Simulation summary

## surface-fluorinated monoclinic HfO₂(-111) (F coverage: 18.3 atoms/nm²), ligand transfer F* + AlH(CH3)2 → H* + AlF(CH3)2, which hands H to a top Hf atom (originally bonded to 5 F and 3 O), cell area 1.31 nm²
r2SCAN+rVV10 results
remark: not checked against measurements; the starting site has a lower form; the surface is metastable, as it has a lower form
reactant adsorption energy before reaction (negative means binding): -1.78 eV

## amorphous InGaZnO4 of low density (5.53 g/cm³), O atom (bonded to 2 Ga and 1 Zn; 3.32 Å from the defect) at interstitial H (charge +1; as a hydroxyl; nearest metals Ga at 2.5 Å, In at 2.7 Å, In at 2.7 Å, In at 2.8 Å and Zn at 3.1 Å)
LAK on r2SCAN geometries results
remark: such values missed their lab check; a learned potential made the glass
¹⁷O quadrupolar coupling constant C_Q: -4.75 MHz

## gas-phase DEA pathway from HfF(OH)₂ to the fragment anion OH⁻ and its neutral counterpart HfF(OH)
B2GP-PLYP-D3(BJ)//ωB97X-D3(BJ) results
remark: not checked against measurements
thermodynamic threshold energy at 0 K: 3.75 eV

## clean Ge0.875Sn0.125(001)-2×1, strained to the lattice of Ge (−1.9%), reaction SiH2Cl2(g) → SiHCl2* + H* (dissociative adsorption) at the two atoms of one dimer (bare Ge and bare Ge), 2.56 nm² cell
transition-state theory on HSE06-D3(BJ)//r2SCAN+rVV10 results
remark: r2SCAN+rVV10 missed its lab check on barriers; one random arrangement of the alloy
decadic logarithm of the rate per available site in 1/s, from the gas phase over the barrier, at 1 Torr and 300 °C: 0.6
decadic logarithm of the rate per available site in 1/s, from the gas phase over the barrier, at 1 Torr and 400 °C: 0.7
decadic logarithm of the rate per available site in 1/s, from the gas phase over the barrier, at 1 Torr and 500 °C: 0.8
log10 of the rate constant in s⁻¹ from the adsorbed state at 300 °C: 6.8
log10 of the rate constant in s⁻¹ from the adsorbed state at 400 °C: 7.5
log10 of the rate constant in s⁻¹ from the adsorbed state at 500 °C: 8.1

## amorphous SiO₂ with 4.1 OH/nm², reaction O-H* + Ru(chd)(CO)3 → O-Ru(CO)3(chd·H)* (Ru(chd)(CO)3 = tricarbonyl(1,3-cyclohexadiene)ruthenium) at a full inhibitor layer of trimethoxy(propyl)silane (bound by Si(nPr)(OMe)3 + H* → SiC5H13O2* + CH4O; 2.8 per nm²), less one molecule per cell,, supercell area of 1.45 nm²
optB88-vdW//r2SCAN+rVV10 results
remark: not checked against measurements; one patch of a glass that a learned potential made; the slab has a lower form
apparent barrier (transition state vs. separated reactants): 0.65 eV
transition-state energy relative to the adsorbed state: 1.63 eV
change in transition-state energy due to the inhibitor (inhibited − uninhibited, most favorable site on each): 1.00 eV
energy of the adsorbed products relative to the separated reactants: 0.34 eV

## gallium nitride (GaN) (space group P6₃mc), (10-10) slab, wurtzite phase, slab thickness 19.3 Å, geometry optimized with (1×1) periodicity, cleavage between atomic layers separated by 1.84 Å, mixed Ga/N termination on each side
r2SCAN results
remark: on a k-mesh that may miss the band edges
computed electronic gap of the slab including its surface bands: 2.03 eV

## bare Mo(110), F atom (bonded to H, and to Mo of the surface) of intact adsorbed HF, coverage 0.89 per nm²
r2SCAN ΔSCF on r2SCAN+rVV10 geometries results
remark: not checked against measurements; at best metastable, as a reacted form is lower
ΔBE(F 1s) vs. F bonded to H in HF(g) (adsorbate-free surface work function Φ added): -3.57 eV
initial-state term of ΔEB(F 1s) relative to F attached to H in HF gas, after adding the work function Φ of the adsorbate-free surface: 1.24 eV
final-state contribution to the F 1s core-level shift relative to F bonded to H in gas-phase HF, with the work function of the adsorbate-free surface added: -4.81 eV

## bare Cu(111), tetrakis(tert-butoxo)hafnium adsorbed on a full inhibitor layer of pyridine (bound by pyridine → C5H4N* + ½ H2; 4.7 per nm²), less one molecule per cell,, 1.48 nm² cell, gas at 10 Pa
transition-state theory on rev-vdW-DF2//r2SCAN+rVV10 results
remark: not checked against measurements; with estimated vibrations
log10(θ) at adsorption-desorption equilibrium for the intact molecule, 250 °C, reactions ignored: -10.3

## gaseous BH3(NCMe)⁺, doublet, cation of: (acetonitrile)trihydridoboron
ωB97X-D3(BJ) results
Hirshfeld partial charge on boron: 0.20 e
lowest Hirshfeld charge on a terminal H atom bonded to the central B: -0.01 e
highest Hirshfeld atomic charge of a terminal hydrogen bound to the central boron: 0.12 e
Hirshfeld charge on the acetonitrile ligand: 0.57 e
Hirshfeld spin density on B: 0.46
minimum spin population (Hirshfeld) of a terminal hydrogen atom bound to the central boron: 0.02

## 4H-SiC(0001), with one H on each top Si atom, after adsorbing 6.1 HCl per nm², reaction HCl(g) → HCl(surface, split or whole), cell area 0.98 nm²
HSE06//r2SCAN+rVV10 results
remark: r2SCAN+rVV10 missed its lab check on metals; a rebuilt layer, which a real surface needn't reach; on the hexagonally stacked one of this polytype's two terraces
coverage-averaged reaction energy, 0 → this coverage: -0.25 eV
coverage-averaged reaction energy, 4.1 nm⁻² → this coverage: 0.02 eV

## CH₃OH on (010)-oriented NiSi with a mixed Ni/Si terminating layer (crystal axes chosen so that b < a < c)
rev-vdW-DF2 results
ΔZPE of adsorption: 0.02 eV
adsorbate net charge from Bader charge analysis: -0.15 e
work-function difference between the surface with and without the adsorbate, one adsorbate per 1.16 nm²: -0.76 eV
highest unscaled harmonic adsorbate frequency ω_max: 3074 1/cm

## free-standing (011) slab of monoclinic (P21/c) ZrO₂ with 8 cation layers, 2 F in place of one O, substitution density 1 per 38 Å² on each surface
r2SCAN+rVV10 results
remark: the same calculation in HSE06 missed its lab check; the k-mesh can miss a band edge
bulk-referenced ionization potential (average of the two surfaces): 8.22 eV